First-principles data

orthorhombic Rb2PdBrCl2I (space group No. 38) / rMGGAC (remark: doubtful) / me*: 0.97 m₀
monoclinic SrCaYAgSe4 (space group No. 10) / MS-PBEl / me*: 0.47 m₀